initially clean amorphous InGaZnO₄ with 15.5 adsorbed H atoms per nm², cell area 1.16 nm² | r2SCAN+rVV10 (remark: a rebuilt layer, which a real surface needn't reach; electrons probably enter the slab's conduction band, so it's sensitive to the cell and method; from a provisional projection; one patch of a glass that a learned potential made) | mean ICOHP of the intact back bonds to O before the modification (surface Zn bonded to 1 H of the added atoms) -2.06 eV | mean ICOHP of the intact back bonds to O after the modification (surface Zn bonded to 1 H of the added atoms) -1.61 eV
hydroxylated monoclinic HfO2(001), with 7.6 bridging OH per nm², after adsorbing 3.8 HCl per nm², 1.05 nm² cell | r2SCAN+rVV10 (remark: from a provisional projection) | mean ICOHP of the intact back bonds to O before the modification (surface Hf bonded to 1 Cl of the added atoms) -5.05 eV | mean ICOHP of the intact back bonds to O after the modification (surface Hf bonded to 1 Cl of the added atoms) -4.51 eV
initially bare anatase TiO2(101), after adsorbing 1.7 HF per nm², 1.16 nm² cell | r2SCAN+rVV10 (remark: from a provisional projection) | mean ICOHP of the intact back bonds to O before the modification (surface Ti bonded to 1 F of the added atoms) -4.78 eV | mean ICOHP of the intact back bonds to O after the modification (surface Ti bonded to 1 F of the added atoms) -3.87 eV